DFT results

[HSE] MnFe3Te4 (Cm): calculated minimum vertical gap between the valence and conduction bands = 1.51 eV, calculated band gap with SOC = 1.33 eV
[HSE] Cs2SrCo3F12 (C2/m): calculated minimum vertical gap between the valence and conduction bands = 1.50 eV
[r2SCAN+rVV10] Ba3TeS2 (Immm): calculated minimum vertical gap between the valence and conduction bands = 2.23 eV, calculated band gap with SOC = 1.86 eV
[HSE] Mg2Ta2VO8 (C2/c): calculated minimum vertical gap between the valence and conduction bands = 2.60 eV, calculated band gap with SOC = 2.53 eV
[HSE] Rb2Pm2PaSe6 (C2/m) (remark: 4f levels left out): calculated minimum vertical gap between the valence and conduction bands = 2.05 eV
[r2SCAN+rVV10] BaSeS2 (C2/c): calculated minimum vertical gap between the valence and conduction bands = 1.21 eV
[GW (G0W0 from r2SCAN)] rutile SnO2: calculated minimum vertical gap between the valence and conduction bands = 3.31 eV, Z factor at the valence band edge = 0.77, Z factor at the conduction band edge = 0.84, calculated band gap with SOC = 3.31 eV, calculated lowest direct bandgap including spin-orbit interaction = 3.31 eV [measured: band gap = 3.7 eV (rutile, 0 K), band gap = 3.7 eV (n-type)]
[r²SCAN] Cs5RbF6 (C2/m): calculated minimum vertical gap between the valence and conduction bands = 6.20 eV
[HSE] Na3NpCl6 (R-3): calculated minimum vertical gap between the valence and conduction bands = 3.85 eV
[HSE] CuS2O7 (P-1): calculated minimum vertical gap between the valence and conduction bands = 4.26 eV
[HSE] GaSbS3 (P2_1/c): calculated minimum vertical gap between the valence and conduction bands = 2.73 eV, calculated band gap with SOC = 2.66 eV, calculated lowest direct bandgap including spin-orbit interaction = 2.71 eV
[HSE] TlTiSn2Cl8 (P-1): calculated minimum vertical gap between the valence and conduction bands = 2.63 eV, calculated band gap with SOC = 2.62 eV
[HSE] C15H20N4 (C2/m): calculated minimum vertical gap between the valence and conduction bands = 3.75 eV, calculated band gap with SOC = 3.70 eV
[HSE] CsSr(N3)3 (C2/c): calculated minimum vertical gap between the valence and conduction bands = 5.19 eV, calculated band gap with SOC = 5.10 eV
[HSE] MgTcCl6 (C2/m): calculated minimum vertical gap between the valence and conduction bands = 2.63 eV
[r²SCAN] Sr2NbWN5 (Cmc2_1): calculated minimum vertical gap between the valence and conduction bands = 2.45 eV, calculated band gap with SOC = 2.32 eV